First-principles data

When AgTiTeO6 in C2/c (at 300 K) is calculated with r²SCAN, the ω at 50% κph accumulation (100 nm grains) is 74 cm^-1 and the ω at 90% κph accumulation (100 nm grains) is 197 cm^-1.
We ran r²SCAN on Ca3SnH2 in Cmcm (at 300 K) and found that its ω at 50% κph accumulation (100 nm grains) is 63 cm^-1 and its ω at 90% κph accumulation (100 nm grains) is 198 cm^-1.
When BiRhSe in P213 (at 300 K) is calculated with r²SCAN, the ω at 50% κph accumulation (100 nm grains) is 61 cm^-1 and the ω at 90% κph accumulation (100 nm grains) is 154 cm^-1.
When La6Sb4O12Te3 in Fd-3m (at 300 K) is calculated with r²SCAN, the ω at 50% κph accumulation (100 nm grains) is 36 cm^-1 and the ω at 90% κph accumulation (100 nm grains) is 126 cm^-1.
We ran r2SCAN+U on Li2CrF6 in P21/c (at 300 K) and found that its ω at 50% κph accumulation (100 nm grains) is 84 cm^-1 and its ω at 90% κph accumulation (100 nm grains) is 267 cm^-1.
When Cu2MnCr3Se8 in R-3m (at 600 K) is calculated with r²SCAN, the ω at 50% κph accumulation (100 nm grains) is 57 cm^-1 and the ω at 90% κph accumulation (100 nm grains) is 122 cm^-1.
We ran r2SCAN+U on double perovskite Ca2CrSbO6 (at 300 K) and found that its ω at 50% κph accumulation (100 nm grains) is 99 cm^-1 and its ω at 90% κph accumulation (100 nm grains) is 281 cm^-1.
When InSiO3 in P-31m (at 600 K) is calculated with r²SCAN, the ω at 50% κph accumulation (100 nm grains) is 74 cm^-1 and the ω at 90% κph accumulation (100 nm grains) is 390 cm^-1.
When V2MoSiO6 in P1 (at 300 K) is calculated with r2SCAN+U, the ω at 50% κph accumulation (100 nm grains) is 114 cm^-1 and the ω at 90% κph accumulation (100 nm grains) is 211 cm^-1.
When LiNO3 in R-3c (at 300 K) is calculated with r²SCAN, the ω at 50% κph accumulation (100 nm grains) is 108 cm^-1 and the ω at 90% κph accumulation (100 nm grains) is 200 cm^-1.
We ran r²SCAN on usovite (Ba2CaMgAl2F14) (at 600 K) and found that its ω at 50% κph accumulation (100 nm grains) is 54 cm^-1 and its ω at 90% κph accumulation (100 nm grains) is 371 cm^-1.
We ran r²SCAN on ordered ZnSn0.5Ge0.5P2 in I-4 (at 600 K) and found that its ω at 50% κph accumulation (100 nm grains) is 69 cm^-1 and its ω at 90% κph accumulation (100 nm grains) is 132 cm^-1.